DFT results

* C6H16N6O6 (P2_1/c, No. 14): r²SCAN+rVV10 electron effective mass along [100] 2.2 m_0
* RhBa2 (P-3m1, No. 164): r²SCAN+rVV10 formation energy per atom -0.14 eV per atom
* CuSnN2H12O6 (P-1, No. 2): r²SCAN+rVV10 formation energy per atom -0.93 eV per atom
* K2Cu(SeO4)2·6H2O (P21/c): r²SCAN elastic constant C46 -0.3 GPa
* Sn2In4Sr3 (C2/m, No. 12): r²SCAN density of states at the Fermi energy including spin-orbit interaction 0.21 per eV per atom
* WMo2Te2Se2S2 (P3m1): r²SCAN+rVV10 L* value 69, CIELAB red-green coordinate a* -1, colour coordinate b* -2, CIELAB chroma C* 3
* Au5Ag3 (Cmmm, No. 65): r²SCAN bare conduction-electron plasma energy Ep 8.04 eV, minimum unscreened ħω_p over polarizations 7.96 eV, quasi-static Q_LSPR (−ε1/ε2) at 633 nm 6.4, solar absorptivity of the opaque material 17 %, visible light transmittance of a 10 nm film 64 %, energy width ΔE of the hyperbolic window 0.00 eV
* Zr2Gd2O5Se2 (I4/mmm, No. 139): r²SCAN total magnetic moment per atom 0.00 μB/atom
* Sc2MnMgO6 (R-3, No. 148): r²SCAN+U main component Vzz of the EFG tensor at O 5.92 ×10²¹ V/m², oxygen electric field gradient (EFG) asymmetry parameter 0.32, absolute value of eQV_zz/h at the oxygen nucleus 3.67 MHz, highest nuclear quadrupole resonance frequency of oxygen 1.08 MHz
* In6Ni6Mg (Immm, No. 71): r²SCAN Ni 3d PDOS at EF (states/eV/Ni atom) 0.46, In 5s PDOS at EF (states/eV/In atom) 0.065, In 5p PDOS at EF (states/eV/In atom) 0.30
* MgWRh6 (P4/mmm): r²SCAN ħω_p 5.07 eV, Fermi-surface rms average of vF 4.14 ×10⁵ m/s, ρλ 8.82 ×10⁻¹⁶ Ω m², minimum plasma energy ħω_p 4.94 eV, maximum plasma frequency 5.13 eV, ρλ product along the best axis 8.75 ×10⁻¹⁶ Ω m²
* IrFe3Y2 (P6_3/mmc, No. 194): r²SCAN magnetic moment at the Y site -0.39 μB, magnetic moment at the Fe site 2.83 μB, magnetic moment at the Ir site 0.47 μB